{"compound": "YCuS2", "space_group": "P21/c", "system": "zirconium at the yttrium position (Zr_Y), 1/8 substitution", "method": "TPSSh", "computed max. energy gap near EF [eV]": 1.248, "computed HOMO-LUMO energy gap ΔEHL [eV]": 0.486, "total spin magnetic moment of the cell [μ_B]": 0.989, "maximum local spin moment [μ_B]": 0.497}
{"compound": "CaMnGe2O7", "space_group": "C2", "system": "vanadium at the germanium position, 1/6 substitution", "method": "HSEsol", "computed max. energy gap near EF [eV]": 2.489, "computed HOMO-LUMO energy gap ΔEHL [eV]": 2.489, "total spin magnetic moment of the cell [μ_B]": 10, "maximum local spin moment [μ_B]": 3.444}
{"compound": "Mg3V2O8", "space_group": "Cmce", "system": "Ge substituting for Mg (site 1 of 2), 1 in 6", "method": "HISS", "remark": "doubtful", "computed max. energy gap near EF [eV]": 3.070, "observed": "undoped Mg3V2O8 (Cmce): optical gap = 3.85 eV (fundamental absorption boundary, optical absorption)"}
{"compound": "ordered SnS0.5Se1.5", "space_group": "P3m1", "system": "neutral sulfur vacancy (V_S) (site 1 of 2), supercell of 36 atoms", "method": "HSE06+D3(BJ)", "computed max. energy gap near EF [eV]": 1.299, "computed HOMO-LUMO energy gap ΔEHL [eV]": 1.299}